Calculated properties

formula & symmetry & functional & remark & result \\
\hline
monoclinic ZrNbVN₃ & Cm & r²SCAN & - & room-temperature resistivity 48 μΩ cm \\
rhombohedral SrCaO₂ & R3̄m & GGA-PBEsol & without LO-TO splitting & highest optical phonon frequency at Γ 447 1/cm \\